{"compound": "Co2ZnGe2", "space_group": "P-3m1", "method": "DFT-r2SCAN", "bulk resistivity × MFP, c direction [10⁻¹⁶ Ω m²]": 21.55}
{"compound": "ScSbTe", "space_group": "P4/nmm", "system": "at the lattice parameters of ScSbSe", "method": "DFT-PBEsol", "bulk resistivity × MFP, c direction [10⁻¹⁶ Ω m²]": 46.93}
{"compound": "Ti2Al", "space_group": "P-62m", "method": "DFT-r2SCAN", "bulk resistivity × MFP, c direction [10⁻¹⁶ Ω m²]": 19.44}
{"compound": "LaZn2Ga3", "space_group": "P6/mmm", "method": "DFT-r2SCAN", "bulk resistivity × MFP, c direction [10⁻¹⁶ Ω m²]": 12.63}